With HSE06 on r2SCAN geometries, we obtain for an O atom (bonded to 2 In and 1 Zn; 3.41 Å from the defect) at an O vacancy holding one H (charge -1; as H on metal; the missing O was bonded to 3 In and 1 Ga; nearest metals Ga at 1.9 Å, In at 2.6 Å, In at 2.7 Å, In at 3.1 Å and Ga at 3.2 Å) in amorphous InGaZnO4 of low density (5.53 g/cm³) (remark: such values missed their lab check; a learned potential made the glass; metals trap two of the electrons, and in HSE06 such forms are almost never as stable as charge +1; includes a lasting rearrangement of the glass) a quadrupole coupling C_Q of ¹⁷O of 4.99 MHz.